Computed values

MgScMn2Al in #119 was studied in PET-OMat-S (machine-learned potential), where its volume per atom equals 17.1 A^3/atom.